Task: estimate the r2SCAN with HSE06 band edges result for Ta substituting for Zn in zinc-blende ZnS (space group #216) (optimal growth conditions for doping, Ta at -0.25 eV and Zn at -0.12 eV on a chemical-potential scale where the pure elements are 0) (remark: an unsure finite-size correction; not checked against measurements).
Answer: E<sub>form</sub> at the VBM (q = +3) -1.49 eV

Task: estimate the r2SCAN with HSE06 band edges result for interstitial W in GaAl3P4 (space group P-43m) (an ordered alloy, in the growth that favours it most, with chemical potentials relative to the elements of 0 eV for W) (remark: a lower state may be missing; an unsure finite-size correction; not checked against measurements).
Answer: E<sub>form</sub> at the VBM (q = +3) 2.19 eV

Task: estimate the r2SCAN+rVV10 with HSE06 band edges result for Bi substituting for Cd in ordered Mg<sub>0.75</sub>Cd<sub>0.25</sub>Te (space group #215) (chemically ordered alloy, growth conditions giving the lowest formation energy, Δμ(Bi) = 0 eV, Δμ(Cd) = -0.59 eV with respect to elemental Bi and Cd) (remark: an unsure finite-size correction; not checked against measurements).
Answer: E<sub>form</sub> at the VBM (q = +3) 0.34 eV

Task: estimate the r2SCAN with HSE06 band edges result for O substituting for Se in ordered Mg<sub>0.125</sub>Zn<sub>0.875</sub>Se (space group #216) (site 16e of an ordered alloy, neighbours 3×Zn and 1×Mg, ⟨d⟩ = 2.47 Å, most favourable growth regime, elemental-referenced chemical potentials of -3.04 eV (O) and -0.04 eV (Se)) (remark: not checked against measurements).
Answer: E<sub>form</sub> at the VBM (q = 0) 2.02 eV and defect formation energy E^f for a mid-gap Fermi level 2.02 eV

Q: What does HSE06 give for Ir substituting for Ti in rhombohedral BaTiO<sub>3</sub> (chemical potentials referenced to the elemental phases) (remark: a hybrid suits this metal reservoir poorly; not checked against measurements)?
A: The E<sub>form</sub> at the VBM (q = 0) is 7.98 eV and the E<sub>form</sub> at the VBM (q = -1) is 9.96 eV.

Q: What does r2SCAN with HSE06 band edges give for an interstitial Ag atom in Aurivillius-phase SrBi<sub>2</sub>Ta<sub>2</sub>O<sub>9</sub> (space group #36) (optimal growth conditions for doping, Ag at 0 eV on a chemical-potential scale where the pure element is 0) (remark: a lower state may be missing; not checked against measurements)?
A: The E<sub>form</sub> at the VBM (q = +3) is -2.52 eV, the E<sub>form</sub> at the VBM (q = +2) is -1.33 eV, the E<sub>form</sub> at the VBM (q = +1) is -0.11 eV and the defect formation energy E^f for a mid-gap Fermi level is 1.77 eV.

Q: What does r2SCAN with HSE06 band edges give for I on Se's site in Zn4SeS3 (space group P-43m) (an ordered alloy, in the growth that favours it most, with chemical potentials relative to the elements of -1.06 eV for I and -1.7 eV for Se) (remark: not checked against measurements)?
A: The E<sub>form</sub> at the VBM (q = +1) is -1.06 eV, the E<sub>form</sub> at the VBM (q = -1) is 5.18 eV and the defect formation energy E^f for a mid-gap Fermi level is 0.45 eV.

Task: estimate the r2SCAN+rVV10 with HSE06 band edges result for an interstitial Pt atom in ordered GeSe<sub>0.75</sub>S<sub>0.25</sub> (space group #2) (ordered alloy, under the most favorable growth conditions for the defect, Δμ_Pt = -1.48 eV relative to the elemental phase) (remark: a lower state may be missing; not checked against measurements).
Answer: E<sub>form</sub> at the VBM (q = +3) 1.76 eV, E<sub>form</sub> at the VBM (q = +2) 1.27 eV, E<sub>form</sub> at the VBM (q = +1) 1.65 eV, E<sub>form</sub> at the VBM (q = 0) 1.64 eV and defect formation energy E^f for a mid-gap Fermi level 1.64 eV

Task: estimate the r2SCAN+rVV10 with HSE06 band edges + a hydrogenic model with r2SCAN's band mass result for Cd substituting for Ga in ordered Ga<sub>0.5</sub>Al<sub>0.5</sub>Sb (space group #115) (chemically ordered alloy, growth conditions giving the lowest formation energy, Δμ(Cd) = 0 eV, Δμ(Ga) = -0.25 eV with respect to elemental Cd and Ga) (remark: not checked against measurements).
Answer: E<sub>form</sub> at the VBM (q = 0) 0.81 eV

Q: What does r2SCAN with HSE06 band edges give for an interstitial Co atom in ceria (CeO<sub>2</sub>) (optimal growth conditions for doping, Co at 0 eV on a chemical-potential scale where the pure element is 0) (remark: a lower state may be missing; an unsure finite-size correction; not checked against measurements)?
A: The E<sub>form</sub> at the VBM (q = +5) is -4.74 eV.

Task: estimate the r2SCAN+rVV10 with HSE06 band edges result for an interstitial Au atom in 3R-MoS<sub>2</sub> (space group #160) (optimal growth conditions for doping, Au at 0 eV on a chemical-potential scale where the pure element is 0) (remark: a lower state may be missing; not checked against measurements).
Answer: E<sub>form</sub> at the VBM (q = +1) 1.94 eV, E<sub>form</sub> at the VBM (q = 0) 3.24 eV and defect formation energy E^f for a mid-gap Fermi level 2.65 eV

Task: estimate the r2SCAN+rVV10 with HSE06 band edges + a hydrogenic model with r2SCAN's band mass result for Se substituting for Sb in ordered AlSb<sub>0.5</sub>As<sub>0.5</sub> (space group #115) (chemically ordered alloy, growth conditions giving the lowest formation energy, Δμ(Se) = -1.65 eV, Δμ(Sb) = -0.48 eV with respect to elemental Se and Sb) (remark: not checked against measurements).
Answer: E<sub>form</sub> at the VBM (q = 0) 0.74 eV

Q: What does r2SCAN with HSE06 band edges give for vanadium substituting for Te in paratellurite (TeO<sub>2</sub>) (optimal growth conditions for doping, V at -4.89 eV and Te at 0 eV on a chemical-potential scale where the pure elements are 0) (remark: not checked against measurements)?
A: The E<sub>form</sub> at the VBM (q = +1) is -0.96 eV, the E<sub>form</sub> at the VBM (q = 0) is 1.27 eV, the E<sub>form</sub> at the VBM (q = -1) is 3.93 eV, the E<sub>form</sub> at the VBM (q = -2) is 7.05 eV, the E<sub>form</sub> at the VBM (q = -3) is 10.24 eV and the defect formation energy E^f for a mid-gap Fermi level is 1.12 eV.

Task: estimate the r2SCAN+rVV10 with HSE06 band edges result for Pt substituting for Zn in ordered Mg<sub>0.5</sub>Zn<sub>0.5</sub>Se (space group #115) (chemically ordered alloy, growth conditions giving the lowest formation energy, Δμ(Pt) = -0.2 eV, Δμ(Zn) = -1.09 eV with respect to elemental Pt and Zn) (remark: the defect may not keep this charge in a larger cell; an unsure finite-size correction; not checked against measurements).
Answer: E<sub>form</sub> at the VBM (q = +3) 1.85 eV

Task: estimate the r2SCAN with HSE06 band edges result for an interstitial As atom in Zn<sub>2</sub>SnO<sub>4</sub> (space group #91) (optimal growth conditions for doping, As at 0 eV on a chemical-potential scale where the pure element is 0) (remark: a lower state may be missing; not checked against measurements).
Answer: E<sub>form</sub> at the VBM (q = +2) -0.48 eV and E<sub>form</sub> at the VBM (q = +1) 2.09 eV

Task: estimate the HSE06 result for Bi on S's site in zinc-blende CdS (space group F-43m) (with the pure elements as reservoirs) (remark: an unsure finite-size correction; not checked against measurements).
Answer: E<sub>form</sub> at the VBM (q = +5) 1.26 eV

Task: estimate the r2SCAN with HSE06 band edges result for an interstitial Ni atom in ZrSiO<sub>4</sub> (space group #141) (optimal growth conditions for doping, Ni at 0 eV on a chemical-potential scale where the pure element is 0) (remark: a lower state may be missing; not checked against measurements).
Answer: E<sub>form</sub> at the VBM (q = +2) -3.72 eV, E<sub>form</sub> at the VBM (q = +1) -0.38 eV, E<sub>form</sub> at the VBM (q = 0) 4.12 eV, E<sub>form</sub> at the VBM (q = -1) 10.21 eV, E<sub>form</sub> at the VBM (q = -2) 15.60 eV and defect formation energy E^f for a mid-gap Fermi level 2.73 eV

Task: estimate the r2SCAN with HSE06 band edges result for Si substituting for N in Al<sub>7</sub>BN<sub>8</sub> (space group #8) (ordered alloy, Wyckoff position 2a, neighbors: 1 B + 3 Al, mean distance 1.83 Å, optimal growth conditions for incorporation on this site, element-referenced chemical potentials Si: 0 eV, N: -2.69 eV) (remark: the host itself is unstable; the chemical potentials are unsure; an unsure finite-size correction; not checked against measurements).
Answer: E<sub>form</sub> at the VBM (q = +4) -4.25 eV, E<sub>form</sub> at the VBM (q = +3) -2.03 eV and defect formation energy E^f for a mid-gap Fermi level 5.60 eV

Task: estimate the r2SCAN with HSE06 band edges result for Se substituting for F in rhombohedral YOF (space group #166) (optimal growth conditions for doping, Se at 0 eV and F at -4.08 eV on a chemical-potential scale where the pure elements are 0) (remark: not checked against measurements).
Answer: E<sub>form</sub> at the VBM (q = +2) 0.38 eV, E<sub>form</sub> at the VBM (q = +1) 2.02 eV, E<sub>form</sub> at the VBM (q = 0) 4.66 eV, E<sub>form</sub> at the VBM (q = -1) 7.13 eV and defect formation energy E^f for a mid-gap Fermi level 3.81 eV

Q: What does r2SCAN with HSE06 band edges give for Mo on Ga's site in Ga3AlP4 (space group P-43m) (an ordered alloy, in the growth that favours it most, with chemical potentials relative to the elements of -0.47 eV for Mo and -0.1 eV for Ga) (remark: an unsure finite-size correction; not checked against measurements)?
A: The E<sub>form</sub> at the VBM (q = +3) is 2.76 eV.

Task: estimate the r2SCAN+rVV10 with HSE06 band edges + a hydrogenic model with r2SCAN's band mass result for Mg substituting for Bi in rhombohedral Bi<sub>2</sub>Se<sub>3</sub> (optimal growth conditions for doping, Mg at -2.88 eV and Bi at -0.99 eV on a chemical-potential scale where the pure elements are 0) (remark: not checked against measurements).
Answer: E<sub>form</sub> at the VBM (q = 0) 0.73 eV

Q: What does r2SCAN with HSE06 band edges give for an interstitial F atom in orthorhombic Ta<sub>3</sub>N<sub>5</sub> (μ_F − μ_F(elemental) = -3.83 eV) (remark: a lower state may be missing; the guest may have taken a host atom's site; an unsure finite-size correction; not checked against measurements)?
A: The E<sub>form</sub> at the VBM (q = +5) is -2.36 eV.

Q: What does r2SCAN+rVV10 with HSE06 band edges give for vanadium (V, which isn't a vacancy) on As's site in As2Se3 (space group C2/m) (on the 4i site with 6 Se neighbours at a mean 2.68 Å, in the growth that favours it most, with chemical potentials relative to the elements of -2.25 eV for V and 0 eV for As) (remark: not checked against measurements)?
A: The E<sub>form</sub> at the VBM (q = +2) is -0.17 eV, the E<sub>form</sub> at the VBM (q = +1) is -0.18 eV, the E<sub>form</sub> at the VBM (q = 0) is 0.03 eV, the E<sub>form</sub> at the VBM (q = -1) is 0.83 eV, the E<sub>form</sub> at the VBM (q = -2) is 1.84 eV and the E<sub>form</sub> at the VBM (q = -3) is 2.86 eV.

Q: What does r2SCAN with HSE06 band edges give for an interstitial Cr atom in Dy<sub>2</sub>O<sub>3</sub> (space group #206) (optimal growth conditions for doping, Cr at 0 eV on a chemical-potential scale where the pure element is 0) (remark: a lower state may be missing; the guest's 4f shell is frozen; not checked against measurements)?
A: The E<sub>form</sub> at the VBM (q = +2) is -3.74 eV, the E<sub>form</sub> at the VBM (q = +1) is 0.26 eV and the E<sub>form</sub> at the VBM (q = 0) is 4.96 eV.

Task: estimate the r2SCAN with HSE06 band edges result for K substituting for Al in YAl<sub>3</sub>N<sub>4</sub> (space group #8) (ordered alloy, Wyckoff position 2a, neighbors: 4 N, mean distance 1.95 Å, optimal growth conditions for incorporation on this site, element-referenced chemical potentials K: 0 eV, Al: -2.23 eV) (remark: the host itself is unstable; the chemical potentials are unsure; not checked against measurements).
Answer: E<sub>form</sub> at the VBM (q = -2) 7.54 eV and defect formation energy E^f for a mid-gap Fermi level 3.83 eV

Q: What does r2SCAN with HSE06 band edges + a hydrogenic model with r2SCAN's band mass give for Zn substituting for Ga in luzonite Ga<sub>0.75</sub>Al<sub>0.25</sub>As (space group #215) (chemically ordered alloy, growth conditions giving the lowest formation energy, Δμ(Zn) = -0.22 eV, Δμ(Ga) = -0.68 eV with respect to elemental Zn and Ga) (remark: not checked against measurements)?
A: The E<sub>form</sub> at the VBM (q = 0) is 0.64 eV.

Task: estimate the r2SCAN with HSE06 band edges result for an interstitial Mo atom in ordered Sc<sub>0.125</sub>Al<sub>0.875</sub>N (space group #8) (ordered alloy, under the most favorable growth conditions for the defect, Δμ_Mo = 0 eV relative to the elemental phase) (remark: a lower state may be missing; not converged with the cell's size; not checked against measurements).
Answer: E<sub>form</sub> at the VBM (q = -2) 19.19 eV

Task: estimate the r2SCAN with HSE06 band edges + a polaron self-interaction correction result for Hf on Al's site in InAl3P4 (space group P-43m) (an ordered alloy, in the growth that favours it most, with chemical potentials relative to the elements of -2.12 eV for Hf and -0.74 eV for Al) (remark: not checked against measurements).
Answer: E<sub>form</sub> at the VBM (q = 0) 2.51 eV

Task: estimate the r2SCAN+rVV10 with HSE06 band edges result for interstitial Ar in stibnite Sb2S3 (space group Pnma) (in the growth that favours it most, with chemical potentials relative to the elements of 0 eV for Ar) (remark: a lower state may be missing; the guest may have taken a host atom's site; not converged with the cell's size; not checked against measurements).
Answer: E<sub>form</sub> at the VBM (q = +2) 0.34 eV

Q: What does r2SCAN with HSE06 band edges give for Au on In's site in InAl7N8 (space group Cm) (an ordered alloy, with chemical potentials relative to the elements of -0.94 eV for Au and 0 eV for In) (remark: not checked against measurements)?
A: The E<sub>form</sub> at the VBM (q = +2) is 4.22 eV, the E<sub>form</sub> at the VBM (q = +1) is 4.43 eV, the E<sub>form</sub> at the VBM (q = 0) is 5.88 eV, the E<sub>form</sub> at the VBM (q = -1) is 8.09 eV, the E<sub>form</sub> at the VBM (q = -2) is 10.95 eV and the defect formation energy E^f for a mid-gap Fermi level is 5.83 eV.

Q: What does r2SCAN+rVV10 with HSE06 band edges give for Ti substituting for As in alpha-As<sub>2</sub>Te<sub>3</sub> (space group #12) (Wyckoff position 4i, 6-fold coordinated by Te at 2.87 Å on average, chemical potentials chosen to minimize the formation energy, μ_Ti = -2.48 eV and μ_As = 0 eV referenced to the elements) (remark: not checked against measurements)?
A: The E<sub>form</sub> at the VBM (q = +1) is -0.06 eV, the E<sub>form</sub> at the VBM (q = 0) is 0.54 eV and the defect formation energy E^f for a mid-gap Fermi level is 0.32 eV.

Task: estimate the r2SCAN with HSE06 band edges result for Ta substituting for In in ordered In<sub>0.5</sub>Al<sub>0.5</sub>P (space group #115) (optimal growth conditions for doping, Ta at -1.85 eV and In at -0.55 eV on a chemical-potential scale where the pure elements are 0) (remark: the defect may not keep this charge in a larger cell; not checked against measurements).
Answer: E<sub>form</sub> at the VBM (q = -2) 8.02 eV